Simulation summary

* Ti24Ta2O53 [C2]: r²SCAN+U formation energy -3.27 eV per atom
* Lu2Ni17 [#194]: r²SCAN volume 12.0 Å³ per atom
* Be4AlC2N [#156]: r²SCAN volume 7.7 Å³ per atom
* Re2PtC [#166], rich: C: r²SCAN surface energy of the lowest termination of the easiest face at the C-rich limit 1.66 J/m², work function of the lowest termination of the easiest face at the C-rich limit 5.43 eV
* Zn26SnTe27 [#156]: r²SCAN+rVV10 formation energy -0.50 eV per atom
* KLiBa7Al12O24Te [#160]: r²SCAN energy above competing phases 27 meV/atom
* Mg6Nb5O17(PO4) [Pc]: r²SCANh formation energy -2.92 eV per atom
* open-framework Si (Si24): r²SCAN net magnetic moment 0.00 μB per atom
* RaBe2As2 [#62]: r²SCAN net magnetic moment 0.00 μB per atom
* La9C48O8 [#164]: r²SCAN+rVV10 shear modulus 88 GPa, Young's modulus 221 GPa
* NaOCN [#160]: r²SCAN calculated least direct gap 5.17 eV
* C49 HfSi2 [Cmcm]: r²SCAN density 8.02 g/cm³, cohesive energy 5.79 eV/atom, states at Fermi level 0.211 per eV per atom [experimental value: density 8 g/cm³]
* α-quartz GeO2: LDA formation energy -1.88 eV per atom [experimental value: formation enthalpy -557.82 kJ/mol (hexagonal, 298 K)]
* wurtzite-kesterite Cu2ZnGeO4: HSE net magnetic moment 0.00 μB per atom
* Nd2ZnO4 [#138]: r²SCAN (remark: 4f moments left out) net magnetic moment 0.00 μB per atom
* Mg2HfTe4 [#91], Ag_i: r²SCAN+rVV10 (remark: may include the filling of a band) binding energy of one added Ag atom -0.80 eV